First-principles data

rhombohedral In$_3$Ga$_2$As$_2$Sb$_3$ in No. 160, (11-20) face, film thickness 4.4 Å / LDA / ionisation energy 5.09 eV
cubic Y$_3$AlO in No. 221, neutral oxygen-site vacancy, pure-element reservoirs, 40-atom supercell / HSE06 (remark: doubtful: it includes the strain energy of another functional's geometry) / E$_f$ 6.57 eV
CaSc4Pd5, (110) film, about 9 Å thick (on the ordered crystal's own axes) / HSE12s / calculated bandgap energy 0.00 eV
tetragonal Zr$_3$Sb$_4$ in No. 139 / r2SCAN / unit cell dimension a 3.857 Å / cell length c 22.44 Å
tetragonal Ba$_5$Sr$_4$Mg in No. 123, (101) face, film thickness 12.9 Å / r2SCAN / E$_{vac}$ − E$_F$ 2.39 eV
orthorhombic DyNiIn$_2$ in No. 63 / HSE06 / electronic density of states near the Fermi level (within about 0.2 eV) 0.361 states/eV per atom / DOS spin polarization near E$_F$ -11.13 % / largest local magnetic moment (spin contribution) 5.102 μB
hexagonal Y$_2$AuCuSi$_2$ in No. 187, nickel substituting for copper, substitution level 1/4 / r²SCAN+rVV10 / electronic density of states near the Fermi level (within about 0.4 eV) 0.385 states/eV per atom
tetragonal Ba$_2$Mg$_3$AlGe$_4$ in No. 115 / r2SCAN / electronic density of states near the Fermi level (within about 0.4 eV) 0.176 states/eV per atom
CsMg3CdAs3 in Pmm2, neutral Mg-on-Cd antisite, 32-atom cell, from the pure elements / PBEsol+D3 (remark: doubtful: it includes the strain energy of another functional's geometry) / E$_f$ -0.83 eV
BaSrAgSb in F-43m, Pb substituting for Sb, 1 in 8 / PET-MAD-S 1.6 (machine-learned potential) / substitution energy 1.03 eV
orthorhombic Sc$_4$AsP$_2$S in No. 65 / PET-OMAD-S (machine-learned potential) / V/N 18.2 Å³/atom
Sb2STe2 in R-3m, Ge substituting for Sb, 1 in 14 / HSE06+D3(BJ) / calculated largest E$_g$ near the Fermi energy 0.418 eV / calculated HOMO-LUMO gap 0.000 eV
orthorhombic Ba$_2$CaPbTi$_4$O$_{12}$ in No. 42 / MACE-MPA-0+D3(BJ) (machine-learned potential) / Γ-point frequency of the computational cell's topmost phonon branch 775.3 1/cm
orthorhombic ZrTi$_2$VN$_4$ in No. 22, neutral titanium-site vacancy (site 1 of 2), periodic cell with 32 atoms / r²SCAN+rVV10 / electronic density of states near the Fermi level (within about 0.4 eV) 0.328 states/eV per atom / net spin magnetization integrated over the cell 0.000 μB / largest local magnetic moment (spin contribution) 1.704 μB
Ca6Mg2N in Fm-3m, (111) surface, 11.8 Å film / WC (remark: doubtful: it includes the strain energy of another functional's geometry) / E$_{surf}$ 0.57 J/m²
triclinic Ag$_2$PdSnF$_8$ in No. 2, (110) face, film thickness 11.2 Å / r2SCAN / E$_{surf}$ 0.13 J/m²
Ba3YSb3 in C2/c, Ti substituting for Y, 1 in 4 / r2SCAN / net spin magnetization integrated over the cell 1 μB / largest local magnetic moment (spin contribution) 1.047 μB
trigonal TiPt$_4$Se$_{10}$ in No. 164, neutral antisite selenium on the platinum sublattice (site 2 of 2), periodic cell with 45 atoms / r²SCAN+D3(BJ) / electronic density of states near the Fermi level (within about 0.4 eV) 0.222 states/eV per atom
Rb3PtO4 in I4/mmm, neutral Rb vacancy (8-fold site), 32-atom cell, from the pure elements / r2SCAN / E$_f$ 3.53 eV
cubic V$_3$Te in No. 223, iron substituting for vanadium, substitution level 1/24 / PBEsol / substitution energy 0.95 eV
thortveitite-type Y$_2$Si$_2$O$_7$, lanthanum substituting for yttrium, substitution level 1/6 / PET-OMat-S (machine-learned potential) / substitution energy 0.26 eV
MnB4 in Pnnm, (010) surface, 13.3 Å film / mBEEF / electronic density of states near the Fermi level (within about 0.2 eV) 0.134 states/eV per atom / DOS spin polarization near E$_F$ -10.54 % / largest local magnetic moment (spin contribution) 1.813 μB
filled skutterudite BaOs$_4$Sb$_{12}$, neutral antisite antimony on the osmium sublattice, pure-element reservoirs, 34-atom supercell / r2SCAN / E$_f$ 0.88 eV
monoclinic La$_4$SnPTe$_2$ in No. 10, neutral antisite tin on the lanthanum sublattice (next to 1 P, 2 Sn and 3 Te), pure-element reservoirs, 32-atom supercell / SOGGA (remark: doubtful: it includes the strain energy of another functional's geometry) / E$_f$ 2.52 eV